First-principles data

Co3Nb3Ge2Si (space group P-62m) by PET-OMat-S (machine-learned potential) => lowest Γ-point phonon frequency excluding acoustic modes (imaginary reported as negative) 68.07 1/cm
InAlP2 (indium aluminum phosphide) (space group P-4m2), uniaxial strain ε = -1% along [110] by GGA-PBE => lowest Γ-point phonon frequency excluding acoustic modes (imaginary reported as negative) 100.6 1/cm
zinc telluride (space group P6422), (0001)-plane biaxial strain: +1.5% by GGA-PBEsol => lowest Γ-point phonon frequency excluding acoustic modes (imaginary reported as negative) 52.05 1/cm
4H-germanium (space group P63/mmc), (10-10)-plane biaxial strain: -1.5% by PET-MAD-S 1.6 (machine-learned potential) => lowest Γ-point phonon frequency excluding acoustic modes (imaginary reported as negative) 47.74 1/cm
Pb2SeTe (space group P4/mmm), uniaxial strain ε = +1.5% along [110] by r²SCAN => lowest Γ-point phonon frequency excluding acoustic modes (imaginary reported as negative) -58.92 1/cm
Ti5HfC3N3 (space group Pm) by PET-OMat-S (machine-learned potential) => lowest Γ-point phonon frequency excluding acoustic modes (imaginary reported as negative) 149.4 1/cm
Sr3Si2As4 (space group C2/c) by GGA-PBEsol => lowest Γ-point phonon frequency excluding acoustic modes (imaginary reported as negative) 52.17 1/cm
ScYN2 (space group C2/m) by SevenNet-l3i5 (machine-learned potential) => lowest Γ-point phonon frequency excluding acoustic modes (imaginary reported as negative) 139.4 1/cm
Zr3Si3N8 (space group R3) by PET-OMat-S (machine-learned potential) => lowest Γ-point phonon frequency excluding acoustic modes (imaginary reported as negative) 108.0 1/cm
MgZn2O3 (magnesium zinc oxide) (space group P3m1), at p = 12 GPa by GGA-PBEsol => lowest Γ-point phonon frequency excluding acoustic modes (imaginary reported as negative) 65.21 1/cm, relative permittivity ε_r (electronic contribution, averaged over directions) 4.171, orientationally averaged refractive index in the long-wavelength limit 2.042
HgSc2S4 (space group P-42m) by GGA-PBE => lowest Γ-point phonon frequency excluding acoustic modes (imaginary reported as negative) 41.49 1/cm, relative permittivity ε_r (electronic contribution, averaged over directions) 5.998, orientationally averaged refractive index in the long-wavelength limit 2.449
NaAsSSe (space group R3m) by GGA-PBE => lowest Γ-point phonon frequency excluding acoustic modes (imaginary reported as negative) 47.16 1/cm
In2GaAl3Sb6 (indium gallium aluminum antimonide) (space group Cm) by PET-MAD-S 1.6 (machine-learned potential) => lowest Γ-point phonon frequency excluding acoustic modes (imaginary reported as negative) 38.13 1/cm
gallium telluride, freestanding sheet, biaxial strain ε_∥ = +1.5% by GGA-PBE => lowest Γ-point phonon frequency excluding acoustic modes (imaginary reported as negative) 43.22 1/cm
Hf2ZrTiO8 (space group Cmmm), +1.2% biaxial strain in the (010) plane by GGA-PBEsol => lowest Γ-point phonon frequency excluding acoustic modes (imaginary reported as negative) 41.59 1/cm, relative permittivity ε_r (electronic contribution, averaged over directions) 5.546, orientationally averaged refractive index in the long-wavelength limit 2.355
Pb2TiSnO6 (space group P4mm) by rVV10 => lowest Γ-point phonon frequency excluding acoustic modes (imaginary reported as negative) 40.59 1/cm
intermetallic RuNi2Al6 (space group P-3m1) by LDA => lowest Γ-point phonon frequency excluding acoustic modes (imaginary reported as negative) 82.04 1/cm
Ni3Al (space group Fm-3m), at 3 GPa by MACE-MPA-0 (machine-learned potential) => lowest Γ-point phonon frequency excluding acoustic modes (imaginary reported as negative) 182.9 1/cm
intermetallic Au2CuInSn4 (space group Pmn21) by PET-MAD-S 1.6 (machine-learned potential) => lowest Γ-point phonon frequency excluding acoustic modes (imaginary reported as negative) -29.36 1/cm
germanium monosulfide, freestanding sheet, biaxial strain ε_∥ = +1% by CHGNet 0.3.0 (machine-learned potential) => lowest Γ-point phonon frequency excluding acoustic modes (imaginary reported as negative) 39.19 1/cm
cassiterite (tin dioxide), [001] axis strained by -3%, remaining dimensions unchanged by rigid-ion Morse (force field) => lowest Γ-point phonon frequency excluding acoustic modes (imaginary reported as negative) 157.8 1/cm
CdTiAs2 (cadmium titanium arsenide) (space group R3m) by PET-OMAD-S (machine-learned potential) => lowest Γ-point phonon frequency excluding acoustic modes (imaginary reported as negative) 55.90 1/cm
Ga5SbP4As2 (space group Cm) by PET-OMat-S (machine-learned potential) => lowest Γ-point phonon frequency excluding acoustic modes (imaginary reported as negative) 38.19 1/cm
TaBGe2 (space group P3m1) by PET-OMat-S (machine-learned potential) => lowest Γ-point phonon frequency excluding acoustic modes (imaginary reported as negative) 101.7 1/cm